Computed values

We ran HSE06@PBE on the InI (010) surface (Cmcm, orthorhombic) (18.6 Å thick layer) and found that its calculated VBM–CBM gap is 1.92 eV.
When alpha-quartz SiO2 (P3221, trigonal) is calculated with r²SCAN0, the calculated VBM–CBM gap is 8.80 eV. Experiment gives it a band gap of 9.0 eV (quartz, approximate).
When In2GaAs3 (P3m1) is calculated with DFT-r2SCAN (remark: doubtful: so small a gap may close between the k-points), the calculated VBM–CBM gap is 0.08 eV.
We ran DFT-r2SCAN on InGa2PAs2 (Cm, monoclinic) and found that its calculated VBM–CBM gap is 0.93 eV.